According to rev-vdW-DF2, a neutral tellurium antisite on the molybdenum site (TeMo) in ordered W0.5Mo0.5Te2 (space group P-6m2, no. 187) (24-atom simulation cell, with respect to the elemental phases) has a defect formation enthalpy ΔH_f of 3.27 eV.
At the DFT (PBEsol) level, a neutral nitrogen vacancy (VN) in ordered Ta0.5Nb0.5N (space group P-6m2, no. 187) (36-atom simulation cell, with respect to the elemental phases) shows a defect formation enthalpy ΔH_f of 4.98 eV.
According to PET-OMat-S (machine-learned potential), a neutral carbon vacancy (VC) in NbTiC (space group P3m1, no. 156) (27-atom simulation cell, with respect to the elemental phases) has a defect formation enthalpy ΔH_f of 2.31 eV.
At the MACE-MPA-0 (machine-learned potential) level, neutral interstitial silver (Ag_{i}) in Ag2NaBr2I (space group P3m1, no. 156) (24-atom simulation cell, with respect to the elemental phases) shows a defect formation enthalpy ΔH_f of 0.80 eV.
At the SevenNet-l3i5 (machine-learned potential) level, a neutral As interstitial in zinc-blende InAs (space group F-43m) (32-atom cell, As-rich) shows a defect formation enthalpy ΔH_f of 1.90 eV.
At the PET-OMat-S (machine-learned potential) level, a neutral beryllium vacancy (VBe) in Co2BeSi (space group Fm-3m, no. 225) (32-atom simulation cell, with respect to the elemental phases) shows a defect formation enthalpy ΔH_f of 1.22 eV.
According to PBE+D3(BJ), neutral interstitial sulfur (S_{i}) in SnTi3S8 (space group P-3m1, no. 164) (36-atom simulation cell, with respect to the elemental phases) has a defect formation enthalpy ΔH_f of 1.11 eV.
According to SevenNet-l3i5 (machine-learned potential), a neutral antimony vacancy (VSb) (next to 2 Cd, 6 Na and 1 Sr) in CdSrNa2Sb2 (space group Pmc2_1, no. 26) (24-atom simulation cell, with respect to the elemental phases) has a defect formation enthalpy ΔH_f of 1.30 eV.